Simulation summary

When an N atom (in NH3, which has no bond to the surface; bonded to 3 H; accepting an H bond from O) of reacted NH2 (turned into NH3 (with H from the slab, with no bond to the surface)) on TiN(111), with a full layer of O in the places of the next N, and H on one O in three (coverage 1.08 per nm²) is calculated with r2SCAN+rVV10 (remark: an idealized termination; other products may be lower), the minimum bond distance r_min(N–H) is 1.01 angstrom, the d_max(N–H) is 1.02 angstrom, the H···A hydrogen-bond length (accepted from O) is 1.50 angstrom and the vertical distance above the highest heavy atom of the adsorbate-free surface is 2.2 angstrom.

When electron-impact dissociative attachment of SF4Br gas forming SF4 and Br⁻ is calculated with B2GP-PLYP-D3(BJ)//ωB97X-D3(BJ) (remark: not checked against measurements; a species has a lower, rearranged form; the neutral has a lower form), the E_th (thermochemical, 0 K) is -4.01 eV.

When the surface reaction between MoO2F2* and SiH3* giving MoO2F* and SiH3F* on molybdenum (110) is calculated with r2SCAN+rVV10//rev-vdW-DF2 (remark: this method puts whole depositions too far uphill), the energy of reaction with all species adsorbed separately is -0.53 eV.

We ran r2SCAN on the Σ3 (112)[1-10] symmetric tilt grain boundary in fluorite NiSi2 and found that its site-to-nucleus distance of the largest interstitial site is 2.33 angstrom.

When O replacing P in cubic GaP (overall spin moment 0 μB when the defect charge is +1, 1 μB when it is 0) is calculated with r2SCAN (remark: this level is far from its measurements; from an extrapolated curve; such barriers missed their lab check, and real ones can be far lower), the classical barrier to hole trapping by the defect in charge state 0, from configuration-coordinate curves is 0.34 eV.

We ran PBEsol ΔSCF on r2SCAN+rVV10 geometries on an O atom (in C5H11O2; bonded to H and C) of reacted tBuCOOH (turned into C5H11O2 (with H from the slab, on Si)) on Si0.5Ge0.5(100)(2×1) surface with one hydrogen atom bonded to each end of every dimer (0.82 nm⁻² coverage) (remark: not checked against measurements; one random arrangement of the alloy; other products may be lower) and found that its core-level O 1s binding-energy shift (relative to O bonded to H and C in gaseous tBuCOOH) is -2.42 eV.

When SiH3N(CH3)2 adsorbed on Ni-terminated δ-Ni2Si(100) (axes b < a < c) is calculated with rev-vdW-DF2 (remark: some starts fell apart, so it may be short-lived), the change in zero-point energy upon adsorption is 0.01 eV, the total net Bader charge summed over the adsorbate atoms is 0.03 e, the work function change upon adsorption at one adsorbate per 1.05 nm² is -0.70 eV and the highest harmonic wavenumber of the adsorbate is 3031 cm^-1.

When a Ga atom (bonded to 4 O at 1.79 to 1.98 Å) in amorphous In-Ga-Zn oxide (In:Ga:Zn = 2:3:1) (defect-free, quenched sample 1) is calculated with HSE06 on r2SCAN geometries (remark: such values missed their lab check; a learned potential made the glass), the quadrupole interaction constant C_Q of the ⁷¹Ga nucleus is -32.5 MHz.